Formula & Symmetry & Case & Theory & Remark & Result & experiment \\
\hline
Al3In2P2Sb3 & R3m, no. 160 & under 2 GPa pressure & DFT (PBEsol) & - & cell volume per atom 27 A^3/atom & - \\
CsInRuH6 & P312 & - & MACE-MPA-0 (machine-learned potential) & - & formation energy per atom -0.2 eV/atom & - \\
MgCdSSe & P-4m2, no. 115 & - & DFT (PBEsol) & - & static dielectric constant κ 8 & - \\
Cd2SiO4 & I-42m, no. 121 & - & r2SCAN+D3(BJ)-ATM & - & lowest q = 0 optical phonon frequency ν_opt (minus sign if imaginary) 94.69 cm⁻¹; direction-averaged optical dielectric constant 3.135; n_avg (long-wavelength limit, mean over directions) 1.770; optical anisotropy Δn (ne − no) -0.042 & Cd2SiO4 (Fddd): size of the birefringence = 0.014 (at 589 nm) \\
HfZrN2 & P4/mmm & - & PET-OMat-S (machine-learned potential) & - & formation energy per atom -1.8 eV/atom & - \\
Ge3Pb5 & P-43m, no. 215 & - & HSE06 hybrid DFT & doubtful: it includes the strain energy of another functional's geometry & formation energy per atom 0.3 eV/atom & - \\
Bi4Te3S3 & Pmn21 & +1.5% shear strain between [010] and [100] & rVV10 & without LO-TO splitting & highest phonon wavenumber at q = 0 (without LO–TO splitting) 251 cm⁻¹ & - \\
InGaPSb & Pmm2 & - & HSE06 hybrid DFT & - & maximum first-shell Sb–neighbour separation r_max 2.764 angstrom & - \\
ZnCuRuZr & Pmmm, no. 47 & - & DFT (PBEsol) & without LO-TO splitting & highest phonon wavenumber at q = 0 (without LO–TO splitting) 236 cm⁻¹ & - \\
PtIr2Ti3 & P4/mmm, no. 123 & - & r2SCAN meta-GGA & - & lowest q = 0 optical phonon frequency ν_opt (minus sign if imaginary) 63.34 cm⁻¹ & - \\
Pb2Fe & I4/mcm, no. 140 & - & HSE06 hybrid DFT & - & magnetic moment 1.0 μ_B/atom & - \\
RhAlMo2 & I4/mmm, no. 139 & - & HSE06 hybrid DFT & - & mean density of states in a window of roughly ±0.2 eV centred on EF 0.474 states/eV per atom; mean Fermi speed 7.712 10⁵ m/s & - \\
InZr3 & Pmmm, no. 47 & - & PET-OMat-S (machine-learned potential) & - & formation energy per atom -0.2 eV/atom & - \\
SnGe7C4 & P3m1, no. 156 & - & r2SCAN meta-GGA & - & length of lattice vector a 3.522 angstrom; lattice parameter c 17.82 angstrom; mass density 5.856 g/cc; mean NN distance 2.089 angstrom; distance from germanium to the closest atom in its first coordination shell 1.969 angstrom; maximum first-shell Ge–neighbour separation r_max 2.446 angstrom & - \\
B19 IrW & Pmma, no. 51 & - & rVV10 & without LO-TO splitting & highest phonon wavenumber at q = 0 (without LO–TO splitting) 178 cm⁻¹ & - \\
TaRuAl & P-62m & - & SevenNet-0 (machine-learned potential) & without LO-TO splitting & highest phonon wavenumber at q = 0 (without LO–TO splitting) 296 cm⁻¹ & - \\